Computed values

Q: What does r2SCAN-D4/SMD//B3LYP-D4 give for Sn-O bond breaking by acid hydrolysis (H3O⁺, aqueous) in the Sn(OH)F2-OSn(OH)3 cluster model of SnO2 (3 further explicit waters, etchant at 1 mol/L, hydrolysis) (remark: this method missed its lab check; the metal has fewer neighbors than in many solids, so may react far more easily than its film; the metal may hold too few waters; ωB97M-V's barriers on metals are below measured ones; forms with a further bridge, which can be much lower, were left out)?
A: The ΔG‡(25 °C, largest rise from reactants or any earlier minimum) is 62.6 kJ mol⁻¹ and the log10(k_Eyring/s⁻¹) per bond at 25 °C with 1 mol/L etchant is 1.8.

Q: What does DFT (LDA) give for a bilayer of α-In2Se3-type Ga2Te3 (fourfold side down) on α-In2Se3-type Ga2Te3 (fourfold side up) midway between AcBbA BaAcB and AcBbA CbBaC stacking (sites lettered from the bottom, anions in capitals) (remark: not checked against measurements; rough, as the gap is nearly or fully closed; a layer's own planes slip at some shifts, so it may keep its form only by symmetry; a layer's own planes begin to slip between the stable stackings)?
A: The energy relative to AcBbA BaAcB stacking is 19.48 meV per unit cell.

Q: What does DFT-r2SCAN give for interstitial N in TiB2 [P6/mmm] (another low site, N next to 2 B, 1.10 Å from the nearest ideal B site) (remark: rough, from a coarse k-mesh)?
A: The relaxation volume ΔV_rel is 10.1 Å^3.

Q: What does DFT-r2SCAN give for chromium at the Σ19 (116)[1-10] symmetric tilt boundary of body-centered cubic Mo (most stable site, one solute atom per 0.61 nm²)?
A: The closest Cr-Mo separation at the solute atom is 2.44 Å, the net atomic charge of the Cr solute (Bader) is 0.00 e, the local magnetic moment of the Cr solute from Hirshfeld analysis is 0.00 Bohr magnetons and the atomic volume of the Cr solute (Voronoi) is 13.4 Å^3.

Task: estimate the B3LYP-D4/C-PCM with no outer waters result for the [Ga(C6H4O2)3]³⁻ trianion in the aqueous phase (octahedral, singlet, ligand bound by 6 phenolic O; ligand, in any protonation state: catecholate).
Answer: highest vibrational wavenumber in the harmonic approximation 3181 1/cm

Task: estimate the CCSD(T)//ωB97X-D3(BJ) result for CHF2CF2CHF2 → CHF2CF2CF2 + H (gas phase) (parent molecule: 1,1,2,2,3,3-hexafluoropropane) (remark: not checked against measurements).
Answer: BDE(0 K) 4.39 eV

Q: What does DFT-PBEsol give for the band of the O-H stretch of OH bonded to Hf and Zn (one mode per cell) at the reacting site after the step Hf-O-H* + ZnEt2 → Hf-O-ZnEt* + C2H6 (earlier: HfCl4 binds at O-H and loses Cl as HCl, then H2O replaces the grafted group's Cl with OH, releasing HCl (three times)) on α-cristobalite SiO2(101) slab bearing 4.9 single silanols (≡Si-OH) per square nanometer of surface (1.6 nm² cell) (remark: not checked against measurements; another conformer than in r2SCAN+rVV10; the product may have lower forms)?
A: The infrared intensity I⊥ (per cell, field perpendicular to the surface plane) is 50 km/mol.

Task: estimate the r2SCAN on r2SCAN+rVV10 geometries result for a surface Hf atom (bonded to 6 O, and to Cl of the adsorbate; 1.3 Å below the adsorbate-free surface's top heavy atom) beside reacted GeCl4 (split into Cl3Ge (on O) and Cl (on Hf)) on a-HfO2 with OH coverage of 6.7 nm⁻² (coverage 0.84 per nm²) (remark: one small patch, and a learned potential made the glass; other products may be lower).
Answer: atoms-in-molecules (AIM) charge on Hf in the ground state 2.65 e and Bader charge of Hf with the core hole (hole charge included) 2.77 e

Q: What does DFT-r2SCAN give for an O atom (bonded to 4 Ga; 3.44 Å from the defect) at an O vacancy holding two H (charge 0; as two H on metals; the missing O was bonded to 3 Ga; nearest metals Ga at 1.9 Å, Ga at 2.2 Å, Ga at 2.6 Å, Ga at 2.7 Å and Ga at 2.9 Å) in amorphous Ga2O3 (remark: such values missed their lab check; a learned potential made the glass)?
A: The ¹⁷O quadrupolar coupling constant C_Q is 2.44 MHz and the EFG asymmetry parameter η is 0.67.

Task: estimate the HISS result for Ti-site Os in tetragonal strontium titanate (net spin 3 μB at charge +1 and 2 μB at charge 0) (remark: depends on the cell's size; may include a distortion of the host itself; from an extrapolated curve; such barriers missed their lab check, and real ones can be far lower).
Answer: classical thermal barrier for electron capture from the 1D configuration-coordinate model, starting charge state +1 0.00 eV

Q: What does DFT-r2SCAN give for an O vacancy with added H near the interface of SiO2 on the polar faces of 4H-SiC (5.0 Å into the amorphous SiO2 from interface 1, the Si face, (0001), of 4H-SiC against SiO2) (remark: one site in one model; one charge is only metastable; the passivant doesn't stay bonded at the defect; its depth differs with its charge; the same calculation in HSE06 missed its lab check)?
A: The thermodynamic transition level ε(+3/+2) relative to the 4H-SiC valence band maximum is -0.22 eV, the thermodynamic transition level ε(+3/+1) relative to the 4H-SiC valence band maximum is -1.31 eV and the thermodynamic transition level ε(+2/+1) relative to the 4H-SiC valence band maximum is -2.40 eV.

Task: estimate the r2SCAN+rVV10//rev-vdW-DF2 result for N-precovered Ir(111) (3.9 N per nm²) with adsorbed CCH2CH2CCCHCHC (1.03 nm² cell) (remark: the same calculation in rev-vdW-DF2 missed its lab check on clean surfaces).
Answer: formation energy relative to CH4(g) and H2(g) 8.85 eV and change in E_ads with respect to the pristine surface (positive = less strongly bound) 1.34 eV